compound & theory & remark & mass density [g/cm³] & elastic modulus [GPa] & average cation coordination & average bond distance [Å] & energy of formation ΔE$_f$ [eV per atom] \\
\hline
amorphous Hf51Si27Nb22 oxide & r2SCAN+rVV10 & a learned potential made the glass & 6.242 & 109.532 & 5.479 & 1.974 & -3.293 \\